First-principles data

compound  theory  remark  result
GeO2(100) [P42/mnm]/LiNbO3(11-20) [R3c] interface  r2SCAN+rVV10  -  work of separation (WoS) 2.41 J/m²; shortest distance across the interface 1.81 Å; interface dipole (ID) 2.24 eV
AlAs(100) [F-43m] on top of InAs(110) [F-43m]  r2SCAN+rVV10 with HSE06 band edges  -  valence band discontinuity ΔEv (positive if higher in AlAs) -0.638 eV; conduction band discontinuity ΔEc (positive if higher in AlAs) 1.05 eV
Fm-3m CoSi2(110) on C2/c BiVO4(010), fit 3  r2SCAN+rVV10  this method failed a lab check: work of separation  work of separation (WoS) 1.43 J/m²
MgNb2O6(100) [Pbcn] on top of MoSe2(0001) [P63/mmc]  r2SCAN+rVV10 with HSE06 band edges  -  valence band discontinuity ΔEv (positive if higher in MgNb2O6) -0.938 eV; conduction band discontinuity ΔEc (positive if higher in MgNb2O6) 2.84 eV